First-principles data

| Formula | Symmetry | System | Functional | Remark | Result | experiment |
|---|---|---|---|---|---|---|
| tetragonal Ti3CuZn2 | P4/mmm, no. 123 | (110)-oriented surface, d_slab = 3.9 Å | HSE03 | doubtful: it includes the strain energy of another functional's geometry | γ_surf 1.81 J/m2 | - |
| monoclinic ordered Cd0.4Zn0.6S0.4Se0.6 | Cm, no. 8 | neutral Zn-site vacancy (next to 3 S and 1 Se), 30-site supercell | GGA-PBEsol | doubtful: the moment doesn't fit the electron count, so bands are partly filled on this k-mesh | net spin magnetization integrated over the cell 0.505 Bohr magnetons; largest local magnetic moment (spin contribution) 0.074 Bohr magnetons | - |
| monoclinic ordered Na0.75Li0.25HSe | P2, no. 3 | - | DFT-LDA | doubtful | directionally averaged hole effective mass (harmonic mean) 1.248 m₀ | - |
| rhombohedral Lu2O3 | R-3c, no. 167 | (0001)-oriented surface, d_slab = 9.8 Å | GGA-PBEsol | - | electron affinity χ 1.33 eV | Lu2O3 (Ia-3): electron affinity 2 eV |
| monoclinic BaPdIn | C2/m, no. 12 | (001)-oriented surface, d_slab = 17.1 Å | r2SCAN meta-GGA | - | density of electronic states g(E) within roughly 0.2 eV on either side of the Fermi level 0.621 states/eV per atom | - |
| ZnPSeS2 | C2/m | sheet, 1 layer | HSE06+D3 | - | calculated smallest valence-to-conduction band gap at the same k-point 3.358 eV | - |
| AgCuZn2 | R-3m | - | MACE-MPA-0 (machine-learned potential) | without LO-TO splitting | highest-frequency Γ mode without LO–TO splitting 198 cm-1 | - |
| monoclinic SrAuSbTe3 | P2_1/m, no. 11 | (010)-oriented surface, d_slab = 6.6 Å | MACE-MPA-0 (machine-learned potential) | - | γ_surf 0.33 J/m2 | - |
| tetragonal LaIrPdGa2 | P4/nmm, no. 129 | (100)-oriented surface, d_slab = 6.4 Å | r2SCAN+SOC | doubtful | density of electronic states g(E) within roughly 0.2 eV on either side of the Fermi level 0.532 states/eV per atom | - |
| orthorhombic ordered SrPd2In0.75Ga0.25 | Fmm2, no. 42 | - | GGA-PBEsol | - | atomic volume 22.7 Å³/atom | - |
| orthorhombic PtPd2Cu | Cmcm, no. 63 | - | HSE12s | - | density of electronic states g(E) within roughly 0.2 eV on either side of the Fermi level 0.972 states/eV per atom | - |
| tetragonal Cu2CdGeTe4 | I-42m, no. 121 | substitutional Pb on the Cd site, 1/5 substitution | HSE06 hybrid DFT | - | calculated largest eigenvalue gap in the neighborhood of the Fermi level 1.070 eV; calculated gap between the highest occupied and lowest unoccupied levels 1.070 eV | - |
| rhombohedral V2O3 | - | substitutional Mn on the vanadium site, 6.25% Mn doping | r2SCAN meta-GGA | - | unit-cell parameter a 4.986 angstrom; unit-cell parameter c 13.96 angstrom; mean distance between the dopant and its 6 nearest neighbours 2.108 angstrom; relative change in volume per atom 0.136 % | - |
| trigonal InAl5N5As | P3m1, no. 156 | substitutional S on the N site (site 1 of 5), 1/15 substitution | HSE06 hybrid DFT | - | substitution energy E_sub 1.85 eV | - |
| TiSnPt2Se8 | - | substitutional Al on the Pt site (site 1 of 2) in a sheet, 1/6 substitution | r2SCAN meta-GGA | - | electron work function 5.92 eV | - |
| monoclinic AgAsO3 | C2/m, no. 12 | (110)-oriented surface, d_slab = 12.2 Å | GGA-PBEsol | - | calculated smallest valence-to-conduction band gap at the same k-point 0.703 eV | - |
| Y3GeC | Cmcm | - | GGA-PBEsol | - | θD from the mean sound velocity 356.3 K | - |
| ordered InSe0.75S0.25 | - | substitutional Cl on the S site (site 2 of 2) in a sheet, 1/4 substitution | GGA-PBEsol | - | electron work function 4.12 eV | - |
| hexagonal Nb2BAs | P6_3/mmc, no. 194 | substitutional P on the As site, 1/8 substitution | GGA-PBEsol | - | density of electronic states g(E) within roughly 0.4 eV on either side of the Fermi level 0.297 states/eV per atom | - |
| L12 TaCo3 | Pm-3m | Sb substituting for Ta, 25% Sb | SOGGA | - | density of electronic states g(E) within roughly 0.4 eV on either side of the Fermi level 1.186 states/eV per atom | - |
| Fr2PtI6 | - | (111)-oriented film, ~13 Å thick, indexed on the ordered crystal's axes, outermost Fr replaced by Cs | GGA-PBEsol | - | electron affinity χ 4.69 eV | - |
| tetragonal TiMo7 | P4/mmm, no. 123 | neutral Mo-site vacancy (site 3 of 4), Mo-rich environment, 32 atoms per supercell | GGA-PBEsol | - | E_f 3.95 eV | - |
| rhombohedral CdAl2SnO6 | R3, no. 146 | neutral Sn-site vacancy, 40-atom simulation cell, with respect to the elemental phases | PET-OMat-S (machine-learned potential) | - | E_f 9.31 eV | - |
| tetragonal RhCoNiAl3 | P4mm, no. 99 | (110)-oriented surface, d_slab = 8.2 Å | r2SCAN meta-GGA | doubtful | electron work function 4.81 eV | - |
| trigonal Ga3Al3P4As2 | P3m1, no. 156 | neutral Ga-site vacancy (site 1 of 3), 48-atom simulation cell, with respect to the elemental phases | HSE06 hybrid DFT | doubtful: it includes the strain energy of another functional's geometry | E_f 5.12 eV | - |
| tetragonal ScCoBN | P4/nmm, no. 129 | substitutional In on the Sc site, 1/8 substitution | HSE06 hybrid DFT | - | substitution energy E_sub 4.99 eV | - |
| tetragonal BaIr2BAs | I4mm, no. 107 | - | r2SCAN meta-GGA | - | E_form -0.68 eV atom⁻¹ | - |
| hexagonal CaAuAs | P-6m2, no. 187 | - | r2SCAN meta-GGA | - | atomic volume 22.7 Å³/atom | - |
| rutile VO2 | - | (110)-oriented surface, d_slab = 9.6 Å | r2SCAN+D3(BJ)-ATM | - | magnetic moment 0.33 μB per atom | - |
| tetragonal Hf2CuIn | I4/mmm, no. 139 | - | GGA-PBEsol | - | density of electronic states g(E) within roughly 0.2 eV on either side of the Fermi level 0.678 states/eV per atom; G_VRH 59.22 GPa; E_Hill 153.1 GPa; C11 181.4 GPa; C12 80.85 GPa; C13 102.8 GPa | - |
| trigonal Cu3In2 | P-3m1, no. 164 | neutral In-site vacancy, 45-site supercell | vdW-DF2 | doubtful | density of electronic states g(E) within roughly 0.4 eV on either side of the Fermi level 0.252 states/eV per atom | - |
| NdTeCl | - | (001)-oriented film, thickness ≈ 8 Å | GGA-PBEsol | - | calculated energy band gap 0.21 eV | - |